Computed values

r2SCAN-D4//ωB97X-D3(BJ) run on gas-phase dissociative electron attachment e⁻ + V(O)Me3 → VMe3 + O⁻ (remark: not checked against measurements) finished: thermochemical reaction threshold ΔE(0 K) = 5.64 eV
RPBE//rev-vdW-DF2 run on the reaction CH2C* → CH2* + C* on Si-terminated tetragonal WSi2(112) (remark: the surface itself rearranges; the saddle has no imaginary mode on a rigid slab; the saddle is mainly another motion than the bond's breaking) finished: activation barrier relative to the adsorbed reactant = 1.19 eV
r2SCAN + harmonic transition-state theory run on Pd2Si (space group P-62m), oxygen hopping between interstitial positions, parallel to [001] (fastest direction), O2 pressure of 1 bar, dilute-solution approximation, ignoring compound precipitation (remark: not checked against measurements; one saddle of the network is mostly a move of host atoms, with an assumed prefactor; reaching this path from the most stable site may cost more; beyond the dilute limit, so only a formal value) finished: base-10 logarithm of the permeability in atoms per meter per second at 100 °C = 11.4, base-10 logarithm of the permeability in atoms per meter per second at 400 °C = 14.4, base-10 logarithm of the permeability in atoms per meter per second at 800 °C = 15.8
r²SCAN run on amorphous Ga2O3, Ga atom (bonded to 4 O; 3.76 Å from the defect) at interstitial H (charge +1; as a hydroxyl; nearest metals Ga at 2.5 Å, Ga at 2.6 Å, Ga at 2.6 Å, Ga at 3.2 Å and Ga at 3.3 Å) (remark: not checked against measurements; a learned potential made the glass; without the cell's charged background, about 0.2 eV higher per unit of positive charge; with the core hole its sign may differ) finished: initial-state contribution to the Ga 1s binding energy shift from the average over Ga atoms in the defect-free film = 0.31 eV, Ga 1s BE shift (initial state only, same atom, defective minus pristine) = 0.00 eV